Simulation summary

magnesium hafnium zirconium nitride (MgHfZr2N4) in P4/mmm, temperature: 1600 / PET-MAD / thermal expansion anisotropy (α_max − α_min along the cell axes) from 300 K to 1600 K in MD with a universal potential: 0.5 10⁻⁶/K
RuOsSi2 in Fm-3m, temperature: 1600 / PET-MAD / thermal expansion anisotropy (α_max − α_min along the cell axes) from 300 K to 1600 K in MD with a universal potential: 0.0 10⁻⁶/K
TiNbAl2 in I4/mmm, temperature: 1600 / PET-MAD / thermal expansion anisotropy (α_max − α_min along the cell axes) from 300 K to 1600 K in MD with a universal potential: 2.2 10⁻⁶/K
HfCu2Si2 in I4/mmm, temperature: 1600 / PET-MAD / thermal expansion anisotropy (α_max − α_min along the cell axes) from 300 K to 1600 K in MD with a universal potential: 4.0 10⁻⁶/K
lead zirconium oxide (PbZrO4) in P2/c, temperature: 1600 / PET-MAD / thermal expansion anisotropy (α_max − α_min along the cell axes) from 300 K to 1600 K in MD with a universal potential: 26.9 10⁻⁶/K
LaW4Mo2N9 in Amm2, temperature: 1600 / PET-MAD / thermal expansion anisotropy (α_max − α_min along the cell axes) from 300 K to 1600 K in MD with a universal potential: 1.0 10⁻⁶/K